First-principles data

Formula & Space group & System & Theory & Remark & Result \\
\hline
surface reaction AlClF* → AlCl* + F* on the Al-terminated γ-TiAl(110) surface & - & - & harmonic transition-state theory on optB88-vdW//rev-vdW-DF2 & the same calculation in rev-vdW-DF2 missed its lab check on barriers & log10 k$_{fwd}$ (s⁻¹) at 200 °C 7.2; log10 k$_{fwd}$ (s⁻¹) at 300 °C 8.2; log10 k$_{fwd}$ (s⁻¹) at 400 °C 8.9; log10 of the reverse reaction rate per site in s⁻¹ at unit coverages and 300 °C 11.1 \\
clean C54-TiSi$_2$(001) & - & surface Ti atom (bonded to 10 Si; 2.2 Å below the surface's top heavy atom; one of 4 alike) & PBEsol ΔSCF on r2SCAN+rVV10 geometries & its lab check passed, but had no case like this; the thin slab distorts; the surface is metastable, as it has a lower form; its calibration, in a metal, may not carry over & Ti 2p3/2 BE (vs. E$_F$, one-point calibration to experiment) 453.37 eV \\
isolated neutral Ti–Zn diatomic system & - & lowest state found, impact parameter b = 0, vs. E$_{cm}$ & scalar-relativistic r2SCAN & not checked against measurements; r2SCAN's free Ti atom has a configuration that isn't the lowest in CCSD(T) & turning-point distance for a collision energy of 1 eV 2.011 angstrom; turning-point distance for a collision energy of 3 eV 1.808 angstrom; turning-point distance for a collision energy of 10 eV 1.518 angstrom; turning-point distance for a collision energy of 30 eV 1.243 angstrom; turning-point distance for a collision energy of 100 eV 0.964 angstrom \\
clean Cu(111) & - & Ga atom (in ClGa; bonded to Cl, and to 3 Cu of the surface) of reacted GaCl3 (split into ClGa (on Cu) and 2 × Cl (on Cu)), areal coverage of 1.14 per square nanometer & RPBE ΔSCF on r2SCAN+rVV10 geometries & its lab check passed, but had no case like this; its calibration, in a metal, may not carry over; other products may be lower & Ga 2p3/2 BE (vs. E$_F$, one-point calibration to experiment) 1116.88 eV \\
initial complex formed between Ru(CO)$_4$ and CH$_3$CH$_2$I in the gas phase before the oxidative-addition step that yields Ru(C$_2$H$_5$)I(CO)$_4$ & - & calculated as a singlet & ωB97X-D3(BJ) & - & entropy difference ΔS vs. free reactants (298 K, 1 bar) -166.2 J/(mol K); Hirshfeld fragment charge (first reactant) -0.18 e \\
tetragonal (P42/nmc) ZrO2 with Y on 18.8% of the cation sites and compensating vacancies on 4.69% of the O sites & - & stress-free, one quasi-random Zr26Y6O61 cell & DFT (LDA) & nearer to cubic than to tetragonal & min(a$_{pc}$, b$_{pc}$, c$_{pc}$) 5.081 angstrom; intermediate pseudocubic lattice parameter 5.084 angstrom; max(a$_{pc}$, b$_{pc}$, c$_{pc}$) 5.085 angstrom \\
freestanding ZrO$_2$ membrane with (001) faces and 8 cation layers, derived from the polar oIII polymorph (Pca2_1) & - & polar along c, added OH⁻/H⁺ ion pairs at 1 per 27 Å² cell, anion on the positive face and cation on the negative & HSE06 on r2SCAN+rVV10 geometries & not checked against measurements; sensitive to the arrangement of H; the k-mesh can miss a band edge & electron affinity from the bulk CBM at the positive polar surface 2.08 eV; E$_{ea}$ relative to the bulk conduction-band edge (negatively polarised face) 1.85 eV \\
interstitial O in amorphous In-Zn oxide (In:Zn = 2:1) & - & at a site where it rests at charge 0 as a peroxide ion, with O bonded to In at 2.17 Å, In at 2.18 Å, and O bonded to In at 2.14 Å, In at 2.26 Å & DFT-HSE06 & a learned potential made the glass; not checked against measurements, and a related check on crystals missed; one site in one model & E(0/2−) - E$_{VBM}$ 1.39 eV \\
reaction V(SiH$_3$)Cl$_3$(g) + e⁻ → V(SiH$_3$)Cl$_2$(g) + Cl⁻(g) & - & - & ωB97M-V//ωB97X-D3(BJ) & not checked against measurements; unsure, as CCSD(T) disagrees & thermochemical threshold at 0 K -0.25 eV \\
amorphous Al$_2$O$_3$ surface bearing 7.2 OH groups per nm² & - & reaction acetone → acetone* (bound by its C and its O), 10 Pa gas pressure, 1.11 nm² cell & transition-state theory on ωB97M-V//r2SCAN+rVV10 & r2SCAN+rVV10 missed its lab check on sticking probabilities; a lower path may exist; includes a surface proton's move; one patch of a glass that a learned potential made; the product can fall back, so it assumes a further step that takes 1 s; the slab has a lower form & log10 of the net turnover frequency in s⁻¹ at 150 °C, neglecting competing reactions -7.1; log10 of the net turnover frequency in s⁻¹ at 250 °C, neglecting competing reactions -8.7; log10 of the net turnover frequency in s⁻¹ at 350 °C, neglecting competing reactions -9.7; log10 of the net turnover frequency in s⁻¹ at 450 °C, neglecting competing reactions -10.5 \\
gaseous MoBr2(CO)3 & - & name: dibromotricarbonylmolybdenum & ωB97X-D3(BJ) & a ground state's spin is unsure & shortest Mo–Br bond length (central atom to ligand) 2.427 angstrom; maximum centre-to-ligand Mo–Br distance 2.473 angstrom; shortest Mo–C bond length (central atom to ligand) 1.979 angstrom; maximum centre-to-ligand Mo–C distance 2.000 angstrom; Br-Mo-Br bond angle 124 deg; smallest Br–Mo–C bond angle 84 deg \\
reaction of aqueous [HfF$_3$(H$_2$O)$_5$]⁺ with F⁻ yielding dissolved [HfF$_4$(H$_2$O)$_2$] plus 3 H$_2$O & - & - & DLPNO-CCSD(T)/CBS//B3LYP-D4 plus ωB97M-V/SMD solvation with no outer waters & the same calculation in ωB97M-V/SMD missed its lab check; the method's mean absolute error on like measurements is 9.5 log units; a structure keeps a stray imaginary mode & binding constant expressed as log10 K at 25 °C 27.7 \\
the gas-phase dissociative electron attachment e⁻ + AlH(OEt) → AlH + OEt⁻ & - & - & r2SCAN-D4//ωB97X-D3(BJ) & not checked against measurements & thermochemical threshold at 0 K 2.04 eV \\
aqueous [MnO3(OH)]⁻ & - & tetrahedral, doublet & B3LYP-D4/C-PCM with no outer waters & - & harmonic wavenumber of the highest-frequency mode 3754 cm⁻¹ \\
CoSi$_2$ & Fm$\bar{3}$m & at stoichiometry & PBEsol + transition-state theory with r2SCAN vibrations & the same calculation in r2SCAN missed its lab check on diffusion in compounds; a lower path may exist & Arrhenius activation energy of the mass-transport diffusion coefficient of complete formula units (not a tracer coefficient) at 300 °C 3.42 eV \\
AlF$_2$ on Mo(111) & - & - & rev-vdW-DF2 & - & q$_{Bader}$(ads) -0.28 e; ΔΦ (after minus before adsorption) at one adsorbate per 1.2 nm² 0.27 eV; maximum harmonic vibrational wavenumber of the adsorbate 545 cm⁻¹ \\
Co & P6$_3$/mmc & C atoms randomly occupying interstitial sites, 3.1 per 100 host sites, ferromagnetic initial configuration & DFT-PBEsol & - & estimated relative weight of Co states in the Fermi-level PDOS 100 %; estimated relative weight of C states in the Fermi-level PDOS 0.0 % \\
Rh(CH$_2$CHCHCH$_2$) on Rh(111) & - & - & r2SCAN+rVV10//rev-vdW-DF2 & the same calculation in rev-vdW-DF2 missed its lab check; the slab's lower magnetic state isn't used & formation energy relative to Rh(s), CH$_4$(g) and H$_2$(g) 4.12 eV \\
monoclinic HfO$_2$ & - & O$_{i}$, total spin moment of 1 μB in the +1 charge state and 0 μB in the 0 charge state & DFT-r2SCAN & such energies were too low in their lab check & vertical emission energy for recombination of a conduction band electron with the defect in charge state +1 2.67 eV \\
amorphous TiO$_2$ surface bearing 4.1 OH groups per nm² & - & reaction [C5H5N]H* + HfCl4 → [C5H5N]HfCl3* + HCl at a full inhibitor layer of pyridine (bound by pyridine + H* → C5H6N*; 1.4 per nm²), less one molecule per cell,, 1.46 nm² of surface per supercell & HSE06-D3(BJ)//r2SCAN+rVV10 & not checked against measurements; one patch of a glass that a learned potential made & E$_{TS}$ relative to the separated reactants 0.38 eV; energy barrier with respect to the adsorbed state 3.05 eV; E(separated products) − E(separated reactants) -0.36 eV \\
Si$_{40}$O$_{40}$N$_{18}$C$_{10}$H$_{14}$ model of amorphous SiOCN with 11 at.% hydrogen & - & reaction Si-N + H2 → Si-H + H-N of one molecule with one Si-N bond, single representative site, d(Si–N) = 1.71 Å, attacked Si coordination: 1 O + 3 N, leaving N coordination: 3 Si, ∠Si–N–Si = 117° and 135° to the breaking bond & transition-state theory on r2SCAN+rVV10 & not checked against measurements; the glass is a bond-switching model; the attacked bond doesn't fully break; a higher saddle may lie on the way; no tunnelling or back reaction & common logarithm of the preexponential factor A in s⁻¹ (T = 25 °C, zero-point contribution included) 13.2; log10 of the rate constant in s⁻¹ from the pre-reaction complex at 400 °C 3.5; log₁₀ of the pseudo-first-order rate constant per bond in s⁻¹, in equilibrium with gas at 1 bar and 400 °C -14.8; common logarithm of the preexponential factor A in s⁻¹ (T = 400 °C, zero-point contribution included) 12.7; log10 of the rate constant in s⁻¹ from the pre-reaction complex at 900 °C 7.2; log₁₀ of the pseudo-first-order rate constant per bond in s⁻¹, in equilibrium with gas at 1 bar and 900 °C -5.9 \\
adlayer of N(CH$_3$)$_2$ on the Si termination of NbSi$_2$(10$\bar{1}$2) & - & slab area 1.53 × 10⁻¹⁴ cm² per cell & RPBE//rev-vdW-DF2 & not checked against measurements; the surface itself rearranges & ΔE$_f$ per adsorbate at θ = 4.6 nm⁻² (ref. CH$_4$(g), NH$_3$(g), H$_2$(g)) 2.36 eV; ΔE$_f$ per adsorbate at θ = 5.2 nm⁻² (ref. CH$_4$(g), NH$_3$(g), H$_2$(g)) 2.61 eV; ΔE$_f$ per adsorbate at θ = 5.9 nm⁻² (ref. CH$_4$(g), NH$_3$(g), H$_2$(g)) 2.89 eV \\
Al(C$_2$H$_5$)$_3$I* dissociation to Al(C$_2$H$_5$)$_3$* + I* on the Al$_3$Sc(111) surface exposing both Al and Sc & - & - & harmonic transition-state theory on optB88-vdW//rev-vdW-DF2 & the same calculation in rev-vdW-DF2 missed its lab check on barriers & log10 k$_{fwd}$ (s⁻¹) at 200 °C 10.8; log10 k$_{fwd}$ (s⁻¹) at 300 °C 11.0; log10 k$_{fwd}$ (s⁻¹) at 400 °C 11.1; log10 of the reverse reaction rate per site in s⁻¹ at unit coverages and 300 °C 8.3 \\
near-interfacial Si DB (three back bonds to C) with added F in a stack of Al$_2$O$_3$ on (0001)-face 4H-SiC & - & Si-face (0001) 4H-SiC under study at interface 1 with Al$_2$O$_3$, defect depth 0.9 Å in the 4H-SiC & DFT-r2SCAN & one site in one model; the site was built around H, so may be tight; a lower structure may be missing; not checked against measurements & F binding energy at fixed charge state q = 0 (free-atom reference, positive = bound) 6.35 eV; F binding energy E$_b$ (vs. free atom, positive = bound, E$_F$ at the 4H-SiC VBM) 5.20 eV; E$_{bind}$(F) (isolated-atom reference, exothermic positive, E$_F$ at midgap of 4H-SiC) 6.35 eV; F binding energy E$_b$ (free-atom reference, positive if bound, E$_F$ at the 4H-SiC CBM) 5.87 eV \\